Computed values

With DD-RSH-CAM, we obtain for CdI2-type VI₂ (+1.5% uniaxial strain along [1-100]) a calculated energy band gap of 4.92 eV.
With DFT-HSE06, we obtain for ordered Ge₀.₅Si₀.₅O₂ [Cmmm, No. 65] (+1% biaxial strain in the (001) plane) a calculated energy band gap of 5.11 eV.